Simulation summary

| Formula | System | Theory | Remark | Result |
|---|---|---|---|---|
| amorphous HfO2 with 6.7 OH per nm² | reaction O-H* + HfCl4 → O-HfCl3* + HCl at a full inhibitor layer of pinacolborane (bound by HBpin + H* → BC6H12O2* + H2; 3.3 per nm²), less one molecule per cell,, 1.19 nm² cell, gas at 10 Pa | transition-state theory on rev-vdW-DF2//r2SCAN+rVV10 | not checked against measurements; one patch of a glass that a learned potential made; the rate leaves out the wait in a deeper state, so may be far too fast; with estimated vibrations | Arrhenius desorption energy E_des of the gaseous product, T = 250 °C 0.18 eV; log10 of the rate coefficient for desorption of the gaseous product in s⁻¹ at 250 °C 12.5 |
| amorphous SiO2 surface bearing 4.1 OH groups per nm² | reaction [C2H3O2]* + CoCp(CO)2 → [C2H3O2]Co(C5H5)(CO)* + CO (CoCp(CO)2 = dicarbonyl(cyclopentadienyl)cobalt) at a full inhibitor layer of acetic acid (bound by AcOH + OH* → C2H3O2* + H2O; 3.4 per nm²), at a gas pressure of 10 Pa, in a 1.45 nm² simulation cell | transition-state theory on r2SCAN+rVV10 | not checked against measurements; one patch of a glass that a learned potential made; the slab has a lower form; with estimated vibrations | Arrhenius desorption energy E_des of the gaseous product, T = 250 °C 0.36 eV; log₁₀ of the Arrhenius prefactor for desorption of the gaseous reaction product, in s⁻¹, at 250 °C 14.8; log10 of the rate coefficient for desorption of the gaseous product in s⁻¹ at 250 °C 11.4 |